We ran LDA on ReSSe (space group R3m) and found that its formation energy is -0.28 eV per atom. We ran PBEsol on ordered Sn0.5Ge0.25Si0.25O2 (space group P2/m) ((001) plane strained biaxially by +2.25%, remaining dimensions unchanged) and found that its computed band gap is 0.58 eV.